Simulation summary

Cu2ZnSnO4 [P-3m1]
functional: PBE+U
average DOS within approximately ±0.2 eV of the Fermi level: 0.588 states/eV per atom

CrMnP2S6 [C2]
functional: rev-vdW-DF2
remark: doubtful: the average over energy may be far from the value at the Fermi level itself, and can even change the other way
average DOS within approximately ±0.2 eV of the Fermi level: 0.221 states/eV per atom
spin polarization P close to the Fermi level: -91.96 %

rocksalt ScN, -0.8% strain applied along the [110] axis
functional: WC
average DOS within approximately ±0.2 eV of the Fermi level: 0.029 states/eV per atom

TiSnS4 [Cmmm]
functional: DFT (PBE)
average DOS within approximately ±0.2 eV of the Fermi level: 0.174 states/eV per atom

ordered Sn0.2Ge0.1Si0.7 [R3m], (0001)-plane biaxial strain: +3%, cell clamped out of plane
functional: DFT (PBEsol)
average DOS within approximately ±0.2 eV of the Fermi level: 0.066 states/eV per atom
strain energy: 20.86 meV/atom
average of the two in-plane principal stresses (tension taken as positive): 4.707 GPa

LaPd5 [P6/mmm]
functional: DFT-LDA
average DOS within approximately ±0.2 eV of the Fermi level: 0.842 states/eV per atom

MnFeCoGa [F-43m]
functional: DFT (PBEsol)
average DOS within approximately ±0.2 eV of the Fermi level: 0.976 states/eV per atom
Fermi-surface average of vF: 1.134 10⁵ m/s
spin polarization P close to the Fermi level: 90.14 %
largest local magnetic moment (spin contribution): 2.385 μB

Ni4GeSi3 [Amm2], +0.75% biaxial strain in the (001) plane
functional: DFT (r2SCAN)
average DOS within approximately ±0.2 eV of the Fermi level: 0.276 states/eV per atom
strain energy: 1.169 meV/atom
average of the two in-plane principal stresses (tension taken as positive): 2.172 GPa

Co2PdNi [Cmmm]
functional: DFT (PBEsol)
average DOS within approximately ±0.2 eV of the Fermi level: 1.139 states/eV per atom
Fermi-surface average of vF: 3.090 10⁵ m/s
spin polarization P close to the Fermi level: -75.15 %
largest local magnetic moment (spin contribution): 1.756 μB

W4MoN5 [P-6m2]
functional: DFT (PBEsol)
average DOS within approximately ±0.2 eV of the Fermi level: 0.513 states/eV per atom

rock-salt AgF [Fm-3m], +2.4% uniaxial strain along [001]
functional: revPBE
remark: doubtful
average DOS within approximately ±0.2 eV of the Fermi level: 0.155 states/eV per atom

AgCuIn [P3m1]
functional: optB88-vdW
average DOS within approximately ±0.2 eV of the Fermi level: 0.278 states/eV per atom
Fermi-surface average of vF: 10.73 10⁵ m/s

AlB2-type YB2 [P6/mmm], ε_biax = -1% in the (0001) plane
functional: DFT (PBEsol)
average DOS within approximately ±0.2 eV of the Fermi level: 0.341 states/eV per atom
Fermi-surface average of vF: 5.987 10⁵ m/s

Pd6GeBi [R-3m], ε_biax = +3% in the (0001) plane
functional: LDA (VWN)
average DOS within approximately ±0.2 eV of the Fermi level: 0.600 states/eV per atom

CrTaN2 [P4/mmm]
functional: AM05
average DOS within approximately ±0.2 eV of the Fermi level: 0.432 states/eV per atom
spin polarization P close to the Fermi level: 2.24 %
largest local magnetic moment (spin contribution): 2.353 μB

ZrSi2-type HfGe2
functional: LAK
average DOS within approximately ±0.2 eV of the Fermi level: 0.266 states/eV per atom

LiNiO2 [C2/m], ε_biax = +1.5% in the (100) plane
functional: DFT (PBEsol)
remark: doubtful
average DOS within approximately ±0.2 eV of the Fermi level: 0.327 states/eV per atom
average of the two in-plane principal stresses (tension taken as positive): 3.729 GPa

PtPdAuCd [P2/m], ε_biax = +1.5% in the (001) plane
functional: DFT (PBEsol)
average DOS within approximately ±0.2 eV of the Fermi level: 0.512 states/eV per atom
Fermi-surface average of vF: 5.702 10⁵ m/s
strain energy: 6.008 meV/atom
average of the two in-plane principal stresses (tension taken as positive): 3.933 GPa

vulcanite CuTe [Pmmn]
functional: r2SCAN+D3(BJ)
average DOS within approximately ±0.2 eV of the Fermi level: 0.331 states/eV per atom
Fermi-surface average of vF: 7.619 10⁵ m/s

Ni2Au2In3Sn3 [P3m1], +0.8% biaxial strain in the (10-10) plane
functional: DFT (PBEsol)
average DOS within approximately ±0.2 eV of the Fermi level: 0.336 states/eV per atom
strain energy: 1.079 meV/atom
average of the two in-plane principal stresses (tension taken as positive): 1.129 GPa

CuGaSi [P4/nmm], (001)-plane biaxial strain: -4.5%, cell clamped out of plane
functional: DFT (r2SCAN)
average DOS within approximately ±0.2 eV of the Fermi level: 0.216 states/eV per atom

rock-salt SnSb [Fm-3m]
functional: DFT (PBE)
remark: doubtful
average DOS within approximately ±0.2 eV of the Fermi level: 0.497 states/eV per atom

cubic perovskite CaRuO3, with the lattice vectors of SrRuO3
functional: DFT (PBEsol)
average DOS within approximately ±0.2 eV of the Fermi level: 0.457 states/eV per atom
spin polarization P close to the Fermi level: 0.61 %
largest local magnetic moment (spin contribution): 1.014 μB

ZrHfSiGe [Pmm2]
functional: PW91
average DOS within approximately ±0.2 eV of the Fermi level: 0.388 states/eV per atom

Rh3AgB4 [Pmm2]
functional: AM05
average DOS within approximately ±0.2 eV of the Fermi level: 0.609 states/eV per atom

IrCoAl2 [Fm-3m], +1% strain applied along the [111] axis
functional: DFT (PBEsol)
average DOS within approximately ±0.2 eV of the Fermi level: 0.390 states/eV per atom
Fermi-surface average of vF: 3.602 10⁵ m/s
strain energy: 1.261 meV/atom
uniaxial stress σ (positive in tension): 3.241 GPa

Na2CdSi [F-43m]
functional: DFT (PBEsol)
remark: doubtful
average DOS within approximately ±0.2 eV of the Fermi level: 0.068 states/eV per atom

AuGaSe2 [P3m1], on the lattice of AuInSe2
functional: revPBE
average DOS within approximately ±0.2 eV of the Fermi level: 0.234 states/eV per atom

NdAlSi [I41md]
functional: DFT (PBE)
average DOS within approximately ±0.2 eV of the Fermi level: 1.343 states/eV per atom
spin polarization P close to the Fermi level: 75.49 %
largest local magnetic moment (spin contribution): 3.057 μB

Ag2BiPO6 [R3], +2.4% uniaxial strain along [0001], other dimensions held
functional: PW91
remark: doubtful
average DOS within approximately ±0.2 eV of the Fermi level: 0.165 states/eV per atom

Ca2O [R-3m]
functional: vdW-DF-cx
average DOS within approximately ±0.2 eV of the Fermi level: 0.410 states/eV per atom
Fermi-surface average of vF: 2.324 10⁵ m/s

RuIrSi4 [R-3m]
functional: DFT-LDA
average DOS within approximately ±0.2 eV of the Fermi level: 0.555 states/eV per atom